Computed values

RhCl(PF3)* fragmentation step giving RhCl* + PF3* on an Rh(111) slab
functional: rev-vdW-DF2
remark: this method missed its lab check
activation barrier from the adsorbed reactant: 0.46 eV

CH2OH* → CHOH* + H* on the Mo/N-terminated β-Mo2N(001) surface
functional: RPBE//rev-vdW-DF2
remark: the program warned about an electronic state
activation barrier from the adsorbed reactant: 0.87 eV

*CH4 → *CH3 + *H on Al3Ta(110) (Al-terminated)
functional: rev-vdW-DF2
remark: this method missed its lab check
activation barrier from the adsorbed reactant: 1.68 eV
energy of the transition state relative to the gas-phase reactant: 1.54 eV

CHOH* → HCO* + H* on Ni/Si-terminated NiSi(111)
functional: rev-vdW-DF2
remark: this method missed its lab check
activation barrier from the adsorbed reactant: 0.45 eV

reaction Zn(N(CH3)2)(C2H5)* → Zn(N(CH3)2)* + C2H5* on W(110)
functional: RPBE//rev-vdW-DF2
activation barrier from the adsorbed reactant: 0.76 eV
energy of the transition state relative to the gas-phase reactant: -0.65 eV

Cl transfer to the surface (MoOCl4* → MoOCl3* + Cl*) on the Si-terminated (112) slab of tetragonal MoSi2 with a preadsorbed O layer of 12.1 atoms nm⁻², 1.24 nm² cell
functional: RPBE//rev-vdW-DF2
remark: the surface itself rearranges; an adsorbed state may be short-lived; it may split as it lands; the layer has a lower arrangement that the search missed; may include a further rebuilding of the surface; the top lies below the separated reactants or products
activation barrier from the adsorbed reactant: 0.13 eV

NHNH* dissociation to NHN* + H* at the (10-11) surface of ruthenium
functional: rev-vdW-DF2
remark: this method missed its lab check
activation barrier from the adsorbed reactant: 0.99 eV
energy of the transition state relative to the gas-phase reactant: -2.42 eV

the reaction Rh(CO)* → Rh* + CO* on Si-terminated MnP-type RhSi(011) (axes b < a < c)
functional: optB88-vdW//rev-vdW-DF2
remark: the same calculation in rev-vdW-DF2 missed its lab check
activation barrier from the adsorbed reactant: 1.16 eV

the reaction CH3N* → CH2N* + H* on Si-terminated C49-TiSi2(021) (axes a < c < b)
functional: rev-vdW-DF2
remark: this method missed its lab check
activation barrier from the adsorbed reactant: 0.92 eV

rearrangement of Hf(NH)Br2* into Hf(HBr)NBr* on the Hf/N termination of HfN(100)
functional: RPBE//rev-vdW-DF2
remark: the program warned about an electronic state; probably too high; only an estimate, as no saddle converged
activation barrier from the adsorbed reactant: 3.17 eV

the reaction Ru(cyclo[C(CHCH3)CHCHCHCH])* → Ru* + cyclo[C(CHCH3)CHCHCHCH]* on Ru/Si-terminated CsCl-type RuSi(110)
functional: rev-vdW-DF2
remark: this method missed its lab check
activation barrier from the adsorbed reactant: 2.03 eV

the reaction ScBr* → Sc* + Br* on Al/Sc-terminated Al3Sc(111) precovered with 13.8 Al per nm², 1.16 nm² cell
functional: rev-vdW-DF2
remark: this method missed its lab check on clean surfaces' barriers
activation barrier from the adsorbed reactant: 1.23 eV
reverse activation barrier from the separately adsorbed products: 0.11 eV
energy of the transition state less that on the clean surface, both relative to the gas: 0.66 eV